Simulation summary

1. Sc4CSn2 [I4/mmm], (001) surface, 14.8 Å film: PBEsol computed VBM–CBM gap 0.00 eV
2. Cd4HgS4Te [Cm], (010) surface, 4.2 Å film: PBEsol electron affinity χ 3.80 eV
3. PtPd2Te6 [R-3]: PET-MAD-S 1.6 (machine-learned potential) bulk modulus B 41 GPa
4. LaPdGaAl2 [Imm2]: r2SCAN a-axis length 4.325 angstrom, b 4.405 angstrom, c 10.64 angstrom, calculated density 6.043 g/cm^3, mean nearest-neighbor separation 2.644 angstrom, shortest interatomic distance d_min 2.469 angstrom
5. Si3As4 [P-43m], Sn substituting for As, 1 in 16: LDA computed electronic gap between occupied and empty levels 0.000 eV
6. V3Cr2Al2 [R-3m], (10-11) face, 14.3 Å thick: PBEsol (remark: doubtful) E_surf 3.03 J/m2
7. Ti2CoCu [Fm-3m]: LDA (remark: doubtful: it includes the strain energy of another functional's geometry) ΔEf -0.22 eV atom⁻¹
8. Hg2Zn4S5Se [P3m1], In_Hg (site 1 of 2), 1 out of 6: r2SCAN (remark: doubtful) ΔE_sub -0.18 eV